Calculated properties

DFT-LDA run on ordered In0.25Ga0.75P [Cm], ε_biax = +3.6% in the (100) plane finished: calculated energy gap = 0.57 eV
B3LYP run on YGaO3 [R32], keeping the YAlO3 lattice finished: calculated energy gap = 5.44 eV
PBEsol+D3 run on arsenic telluride (As2Te3) [C2/m], +1.6% uniaxial strain parallel to [100] (remark: doubtful: the gap is so narrow that the bands may be crossed or inverted) finished: calculated energy gap = 0.09 eV; vs experiment: unstrained As2Te3 (monoclinic, C2/m): band gap = 1.0 eV (0 K)
GGA-PBE run on NaO3Cl [P21/m] finished: calculated energy gap = 5.12 eV